Computed values

crystal	symmetry	functional	result
ScMo2AlC2 MAX phase	-	r2SCAN	interband contribution to ε_2 at 0.5 eV 43; interband contribution to ε_2 at 0.75 eV 41; interband contribution to ε_2 at 1 eV 36; interband contribution to ε_2 at 1.25 eV 30; interband contribution to ε_2 at 1.5 eV 21; interband contribution to ε_2 at 2 eV 14
LaSc5Ir4	P4/mmm, #123	r2SCAN	interband contribution to ε_2 at 0.5 eV 84; interband contribution to ε_2 at 0.75 eV 87; interband contribution to ε_2 at 1 eV 61; interband contribution to ε_2 at 1.25 eV 39; interband contribution to ε_2 at 1.5 eV 26; interband contribution to ε_2 at 2 eV 15
Ca2ScAlO	P4/mmm, #123	r2SCAN	interband contribution to ε_2 at 3 eV 6.6; interband contribution to ε_2 at 5 eV 4.4
CaIrAs	I41md, #109	r2SCAN	interband contribution to ε_2 at 3 eV 7.6; interband contribution to ε_2 at 5 eV 5.0
CoAl2	P4/mmm, #123	r2SCAN	interband contribution to ε_2 at 3 eV 8.0; interband contribution to ε_2 at 5 eV 13
Y2AuGa2	C2/m, #12	r2SCAN	interband contribution to ε_2 at 0.5 eV 53; interband contribution to ε_2 at 0.75 eV 43; interband contribution to ε_2 at 1 eV 36; interband contribution to ε_2 at 1.25 eV 27; interband contribution to ε_2 at 1.5 eV 23; interband contribution to ε_2 at 2 eV 14
CaY3Fe	Pm-3m	r2SCAN	interband contribution to ε_2 at 3 eV 11; interband contribution to ε_2 at 5 eV 3.6
La3Mg2Ga4	C2/m	r2SCAN	interband contribution to ε_2 at 3 eV 13; interband contribution to ε_2 at 5 eV 6.8
Zr3PtAu2Al3	P-62m, #189	r2SCAN	interband contribution to ε_2 at 3 eV 11; interband contribution to ε_2 at 5 eV 10
Ca3PdAl3Ge2	P-62m, #189	r2SCAN	interband contribution to ε_2 at 0.5 eV 8.4; interband contribution to ε_2 at 0.75 eV 9.2; interband contribution to ε_2 at 1 eV 17; interband contribution to ε_2 at 1.25 eV 32; interband contribution to ε_2 at 1.5 eV 25; interband contribution to ε_2 at 2 eV 20
LaNb2Os2	I4/mmm	r2SCAN	interband contribution to ε_2 at 0.5 eV 54; interband contribution to ε_2 at 0.75 eV 31; interband contribution to ε_2 at 1 eV 26; interband contribution to ε_2 at 1.25 eV 22; interband contribution to ε_2 at 1.5 eV 27; interband contribution to ε_2 at 2 eV 21
La2RuRh3	P63/mmc, #194	r2SCAN	interband contribution to ε_2 at 3 eV 21; interband contribution to ε_2 at 5 eV 9.1
Sc6AuAl5	Cmmm	r2SCAN	interband contribution to ε_2 at 3 eV 13; interband contribution to ε_2 at 5 eV 6.6
TaV3Ru4	R-3m, #166	r2SCAN	interband contribution to ε_2 at 0.5 eV 84; interband contribution to ε_2 at 0.75 eV 71; interband contribution to ε_2 at 1 eV 48; interband contribution to ε_2 at 1.25 eV 35; interband contribution to ε_2 at 1.5 eV 32; interband contribution to ε_2 at 2 eV 33
Ba2ZnSn2	C2/m, #12	r2SCAN	interband contribution to ε_2 at 3 eV 15; interband contribution to ε_2 at 5 eV 5.3
LaRhGe	P21/c, #14	r2SCAN	interband contribution to ε_2 at 3 eV 11; interband contribution to ε_2 at 5 eV 8.5
PaHCl	R-3m, #166	r2SCAN+rVV10	interband contribution to ε_2 at 3 eV 11; interband contribution to ε_2 at 5 eV 5.3
Zr6PtSi2	P-62m	r2SCAN	interband contribution to ε_2 at 3 eV 13; interband contribution to ε_2 at 5 eV 10
Mg4IrAu2	R-3m	r2SCAN	interband contribution to ε_2 at 3 eV 9.0; interband contribution to ε_2 at 5 eV 4.4
SrIrSb	Pnma, #62	r2SCAN	interband contribution to ε_2 at 3 eV 8.1; interband contribution to ε_2 at 5 eV 6.8
Tl3InSn3S8	R-3m, #166	r2SCAN+rVV10	interband contribution to ε_2 at 3 eV 6.0; interband contribution to ε_2 at 5 eV 12
Zr2ZnAl2	C2/m	r2SCAN	interband contribution to ε_2 at 0.5 eV 58; interband contribution to ε_2 at 0.75 eV 34; interband contribution to ε_2 at 1 eV 29; interband contribution to ε_2 at 1.25 eV 24; interband contribution to ε_2 at 1.5 eV 22; interband contribution to ε_2 at 2 eV 17
La4PNTe2	P2/m, #10	r2SCAN+rVV10	interband contribution to ε_2 at 3 eV 5.6; interband contribution to ε_2 at 5 eV 8.1
Ba2Au7Sb	P-4m2, #115	r2SCAN	interband contribution to ε_2 at 0.5 eV 21; interband contribution to ε_2 at 0.75 eV 58; interband contribution to ε_2 at 1 eV 35; interband contribution to ε_2 at 1.25 eV 22; interband contribution to ε_2 at 1.5 eV 19; interband contribution to ε_2 at 2 eV 16
Y2Al2GeSi	Amm2, #38	r2SCAN	interband contribution to ε_2 at 3 eV 18; interband contribution to ε_2 at 5 eV 9.4
Y8P3Te3S	R-3m, #166	r2SCAN+rVV10	interband contribution to ε_2 at 0.5 eV 45; interband contribution to ε_2 at 0.75 eV 22; interband contribution to ε_2 at 1 eV 11; interband contribution to ε_2 at 1.25 eV 9.5; interband contribution to ε_2 at 1.5 eV 6.5; interband contribution to ε_2 at 2 eV 6.6
Ag3ZnAl6	P-3m1, #164	r2SCAN	interband contribution to ε_2 at 0.5 eV 211; interband contribution to ε_2 at 0.75 eV 100; interband contribution to ε_2 at 1 eV 80; interband contribution to ε_2 at 1.25 eV 75; interband contribution to ε_2 at 1.5 eV 46; interband contribution to ε_2 at 2 eV 24
Ag2CuSbSe4	I-42m, #121	r2SCAN+rVV10	interband contribution to ε_2 at 3 eV 8.7; interband contribution to ε_2 at 5 eV 6.3
CoRuP	F-43m	r2SCAN	interband contribution to ε_2 at 0.5 eV 108; interband contribution to ε_2 at 0.75 eV 52; interband contribution to ε_2 at 1 eV 28; interband contribution to ε_2 at 1.25 eV 18; interband contribution to ε_2 at 1.5 eV 17; interband contribution to ε_2 at 2 eV 16
Nb5Ru6Ga	C2/m, #12	r2SCAN	interband contribution to ε_2 at 0.5 eV 60; interband contribution to ε_2 at 0.75 eV 34; interband contribution to ε_2 at 1 eV 34; interband contribution to ε_2 at 1.25 eV 36; interband contribution to ε_2 at 1.5 eV 34; interband contribution to ε_2 at 2 eV 32
Sr2BiSnO6	P21/c, #14	r2SCAN	interband contribution to ε_2 at 0.5 eV 0.01; interband contribution to ε_2 at 0.75 eV 0.01; interband contribution to ε_2 at 1 eV 0.01; interband contribution to ε_2 at 1.25 eV 0.00; interband contribution to ε_2 at 1.5 eV 0.00; interband contribution to ε_2 at 2 eV 0.40
LaPtIn2	Cmcm, #63	r2SCAN	interband contribution to ε_2 at 3 eV 11; interband contribution to ε_2 at 5 eV 8.3